MACE-MPA-0 (machine-learned potential) predicts that orthorhombic RhSbTe (#31) has a V/N of 23.5 A^3/atom.
HISS predicts that hexagonal Ni₅Cu (#187) has a near-Fermi-level density of states (DOS, window half-width ≈ 0.2 eV) of 0.205 states/eV per atom, a spin polarisation near the Fermi level of 0.36 % and a largest single-site spin moment (m_max) of 1.060 Bohr magnetons.
HSE06+D3 predicts that monoclinic CF₂OS (#14) ((010) biaxial strain, ε = -2.25%) has a calculated electronic band gap of 4.95 eV.
r²SCAN+D3(BJ) predicts that monoclinic GaSb₃S₃Te₃ (#6) has a mean distance d_avg of the 6 nearest atoms from the Ga site of 2.843 Å.
LDA gives orthorhombic VFeCoNi (#47) a V/N of 10.4 A^3/atom.
CHGNet 0.3.0 (machine-learned potential) gives NaLaCo4O8 (F-43m) a V/N of 12.3 A^3/atom.
WC predicts that monoclinic YScCu₂Te₄ (#10) has a strong-absorption edge at α = 10 × 10⁴ cm⁻¹ of 1.190 eV, a reflectivity at 589 nm of 37.80 %, a n(589 nm) of 3.310, a k at 589 nm of 1.646, a n(193 nm) of 1.537 and a k at 193 nm of 2.003.
r2SCAN gives monoclinic Ca₅B₃O₉F (#8) an electron effective mass of 0.59 m0.
PBEsol gives tetragonal NbMo₈ (#139) ((001) biaxial strain, ε = -1%) a near-Fermi-level density of states (DOS, window half-width ≈ 0.2 eV) of 0.560 states/eV per atom, an E_strained − E_unstrained of 5.240 meV per atom and a mean in-plane stress σ∥ (positive = tensile) of -5.487 GPa.
MS-B86bl predicts that URuB4 (Cmmm) (+1% uniaxial strain along [001]) has a near-Fermi-level density of states (DOS, window half-width ≈ 0.4 eV) of 0.913 states/eV per atom, an E_strained − E_unstrained of 1.158 meV per atom and a uniaxial tensile stress (negative in compression) of 3.615 GPa.
PBEsol predicts that hexagonal CsEuTe₂ (#194) (ε_[0001] = -2.4%, uniaxial) has a magnetization M of 1.51 μB per atom.
PBEsol predicts that tetragonal CsTlRuBr₆ (#119) has a magnetization M of 0.22 μB per atom.